Calculated properties

A neutral missing Ga atom (v_{Ga}) in gallium tantalate in Pnc2 (supercell size: 24 atoms) was studied in r²SCAN+D3(BJ)-ATM, where its net spin magnetic moment per cell equals 3 Bohr magnetons and its maximum local spin moment equals 0.705 Bohr magnetons.
Within WC, Cs on the Ba site (Cs_{Ba}) (6-fold site) in Ba3SeO6 in R-3 (site fraction 1/9) is found to have a net spin magnetic moment per cell of 0.983 Bohr magnetons and a maximum local spin moment of 0.080 Bohr magnetons.